Simulation summary

## InGa5Bi6 (P3m1)
PBEsol+D3(BJ) results
remark: doubtful: it includes the strain energy of another functional's geometry
formation energy: 0.13 eV/atom